Computed values

When KH7C3O3 (C2/m) is calculated with r2SCAN+rVV10, the formation energy from the elements is -0.69 eV per atom.